compound & space group & case & theory & remark & result \\
\hline
(110)-oriented tetragonal Co2 Cu2 Ni1 surface & I4mm & 6.9 Å film & vdW-DF-cx & doubtful: it includes the strain energy of another functional's geometry & surface energy 2.8 J/m2 \\
monoclinic Au4 Bi1 In4 Sn3 & Pm & - & DFT-r2SCAN & - & bulk modulus 56 GPa \\
(101)-oriented tetragonal Cu2 Ga1 La2 surface & P4/mbm & 5.2 Å film & DFT-HSE06 & - & calculated band gap 0.0 eV \\
6H-BaFeO$_3$ & - & scandium atom occupying a barium lattice site (site 2 of 2), 1 in 6 & DFT-r2SCAN & doubtful: the run may have ended in a false, metastable or unconverged electronic or spin state & density of states within about 0.4 eV of the Fermi level 0.228 states/eV per atom; spin polarisation near the Fermi level -96.87 %; net spin moment of the cell 19 μB; largest spin moment on one atom 3.910 μB \\
cubic ordered Hf$_{0.75}$Zr$_{0.25}$CoNiIn & P$\bar{4}$3m & - & HSE12s & - & calculated band gap 0.0 eV \\
(010)-oriented orthorhombic Ge1 Hf1 Ni1 surface & Pnma & 3.8 Å film & DFT-HSE06 & - & ionization potential 4.5 eV \\
(100)-oriented monoclinic In1 Pt2 Y1 surface & P2$_1$/m & 10.5 Å film & r²SCAN+SOC & doubtful: it includes the strain energy of another functional's geometry & surface energy 0.9 J/m2 \\
(100)-oriented monoclinic Al6 As1 Sb5 surface & C2 & 19.3 Å film & DFT-PBEsol & - & surface energy 0.6 J/m2 \\